Calculated properties

## Sc4Te2Se in R-3m
DFT-r2SCAN results
remark: the magnetic order is undecided
maximum atomic magnetic moment μ_max: 0.31 Bohr magnetons
net magnetization: 0.08 T
absolute DOS spin polarization at E_F: 34 %
magnetic energy difference ΔE = E_other − E_FM (lowest-energy other order): 1 meV per magnetic atom

## Gd7Ni2Te2 in Imm2
r2SCAN+rVV10 results
remark: the magnetic order is undecided
maximum atomic magnetic moment μ_max: 7.53 Bohr magnetons
net magnetization: 2.16 T
absolute DOS spin polarization at E_F: 5 %
magnetic energy difference ΔE = E_other − E_FM (lowest-energy other order): 3 meV per magnetic atom

## Mo2RuB2 in P4/mbm
DFT-r2SCAN results
maximum atomic magnetic moment μ_max: 0.73 Bohr magnetons
net magnetization: 0.27 T
absolute DOS spin polarization at E_F: 21 %
magnetic energy difference ΔE = E_other − E_FM (lowest-energy other order): 14 meV per magnetic atom

## Lu8Y7MnO24 in C2/m
r2SCAN0 results
remark: the magnetic order is undecided
maximum atomic magnetic moment μ_max: 3.54 Bohr magnetons
net magnetization: 0.08 T
magnetic energy difference ΔE = E_other − E_FM (lowest-energy other order): 0.0 meV per magnetic atom

## WB26N27 in Cm
r2SCAN+rVV10 results
remark: the magnetic order is undecided
maximum atomic magnetic moment μ_max: 0.34 Bohr magnetons
net magnetization: 0.02 T
magnetic energy difference ΔE = E_other − E_FM (lowest-energy other order): 0.0 meV per magnetic atom

## infinite-layer CaCuO2
r2SCANh results
maximum atomic magnetic moment μ_max: 0.59 Bohr magnetons
net magnetization: 0.00 T
expt.: ordered moment 0.51 μB (for Cu)

## Pt17WO36 in P-3m1
optB86b-vdW results
remark: the magnetic order is undecided
maximum atomic magnetic moment μ_max: 0.60 Bohr magnetons
net magnetization: 0.04 T

## MnFe5Al4 in Pmmm
DFT-r2SCAN results
maximum atomic magnetic moment μ_max: 3.49 Bohr magnetons
net magnetization: 0.00 T
absolute DOS spin polarization at E_F: 0.00 %